DFT results

[r2SCAN] PrNiO3 [R-3c] (remark: 4f moments left out): largest atomic moment = 0.98 μB, magnetisation = 0.21 T, size of the spin polarisation at Fermi level = 100 %, lead of parallel spins over the best other order = 16 meV per magnetic atom
[r2SCAN+rVV10] TlPb3S3F [P3m1]: volume = 25.0 Å³/atom